Simulation summary

trigonal Pt2Si (No. 157), point defect Re_Pt (4-fold site), 1 in 18 by r2SCAN => mean density of states in a window of roughly ±0.4 eV centred on E_F 0.292 states/eV per atom
tetragonal MnFePtNi3 (No. 99), (110) face, 5.6 Å film by HSEsol => calculated energy band gap 0.00 eV
U2SbN2 (P-3m1) by LDA => mean density of states in a window of roughly ±0.4 eV centred on E_F 1.918 states/eV per atom, near-E_F spin polarization 50.25 %, maximum local spin moment 0.985 μB
TaMo3S6Se2 (P-6m2) by r2SCAN+D3(BJ)+SOC => mean density of states in a window of roughly ±0.4 eV centred on E_F 0.178 states/eV per atom
cubic PtN2 (No. 205), (001) face, 12.0 Å film by PET-MAD-S 1.6 (machine-learned potential) => γ_surf 2.25 J m⁻²
rhombohedral Ge4S2SeTe (No. 160), (11-20) face, 3.9 Å film by HSE06 => ⟨d_NN⟩ 2.476 Å, film thickness measured between the outermost atomic centers 2.122 Å, shortest interatomic distance 2.368 Å
orthorhombic TaW3N4 (No. 25) by HSEsol => mean density of states in a window of roughly ±0.4 eV centred on E_F 0.351 states/eV per atom
cubic TaCoNiAl (No. 216) by SOGGA => mean density of states in a window of roughly ±0.2 eV centred on E_F 0.985 states/eV per atom, avg. Fermi velocity v_F 2.216 10⁵ m/s
orthorhombic Pt3Ni3Ge4 (No. 38), point defect V_Ge (q = 0) (next to 4 Ni and 4 Pt), 30-atom cell by TM => mean density of states in a window of roughly ±0.4 eV centred on E_F 0.452 states/eV per atom
tetragonal AgAlTe2 (No. 122), point defect Cr_Al, 1 in 10 by HSE06 => calculated width of the largest electronic gap close to E_F 1.211 eV, net μ_spin per cell 3 μB, maximum local spin moment 3.623 μB; vs expt.: undoped AgAlTe2 (chalcopyrite, I-42d): band gap = 2.27 eV (300 K)
Hf8C2N3 (C2/m), neutral Hf vacancy (next to 2 C and 2 N), 26-atom cell, from the pure elements by LDA (remark: doubtful: it includes the strain energy of another functional's geometry) => ΔE_f 5.31 eV
monoclinic PdAuAg (No. 5), (100) face, 4.6 Å film by PBEsol (remark: doubtful) => work function 5.22 eV